Computed values

Task: estimate the r²SCAN result for an O atom (bonded to 1 In and 3 Zn; 2.79 Å from the defect) at an O vacancy holding one H (charge -1; as H on metal; the missing O was bonded to 1 Ga and 3 Zn; nearest metals Zn at 1.8 Å, Zn at 1.9 Å, Zn at 2.0 Å, Ga at 3.0 Å and In at 3.3 Å) in amorphous InGaZnO4 (remark: such values missed their lab check; a learned potential made the glass; it may ionize in a larger cell; metals trap two of the electrons, and in HSE06 such forms are almost never as stable as charge +1; the sign means little, as η is near 1).
Answer: oxygen-17 quadrupolar coupling C_Q -1.62 MHz and ηQ 0.99